DFT results

Crystal; Case; Theory; Remark; Core-level Hf 4f7/2 binding-energy shift (relative to the substrate's own line) [eV]
amorphous HfO2 with 6.7 OH groups/nm²; Hf atom (bonded to 4 O, and to 3 O of the surface) of intact adsorbed Hf(OMe)4, areal coverage of 0.84 per square nanometer; HSE06 ΔSCF on r2SCAN+rVV10 geometries; "its lab check passed, but had no case like this; one small patch, and a learned potential made the glass; less sure for a transition metal in a compound"; 0.82